Calculated properties

- La$_{2}$GaSi (Amm2): r2SCAN meta-GGA modulus of rigidity 39.8 GPa, E 97.7 GPa, negative ratio of transverse to axial strain 0.23, density ρ 5.76 g cm⁻³, K 59.5 GPa, Ranganathan–Ostoja-Starzewski anisotropy index 0.31
- LaMg$_{4}$Ag (Pmma): r2SCAN meta-GGA modulus of rigidity 23.1 GPa, E 59.2 GPa, negative ratio of transverse to axial strain 0.28, density ρ 3.84 g cm⁻³, K 45.5 GPa, Ranganathan–Ostoja-Starzewski anisotropy index 1.9
- La$_{2}$PtO$_{4}$ (Cmce): r2SCAN meta-GGA modulus of rigidity 30.5 GPa, E 85.3 GPa, negative ratio of transverse to axial strain 0.40, density ρ 8.35 g cm⁻³, K 137 GPa, Ranganathan–Ostoja-Starzewski anisotropy index 14
- Sr$_{2}$YPt$_{4}$Zn$_{3}$ (P$\bar{4}$m2): r2SCAN meta-GGA modulus of rigidity 26.6 GPa, E 72.5 GPa, negative ratio of transverse to axial strain 0.36, density ρ 9.81 g cm⁻³, K 86.8 GPa, Ranganathan–Ostoja-Starzewski anisotropy index 0.24